First-principles data

HSEsol run on zincblende SiGe (110), 7.9 Å film, hydrogen-capped finished: computed smallest direct gap = 1.828 eV